crystal  space group  theory  density [g/cm³]  energy above competing phases [meV/atom]  cohesive energy [eV/atom]
Li3LaI6  C2/m  r2SCAN+rVV10  4.41  39  3.27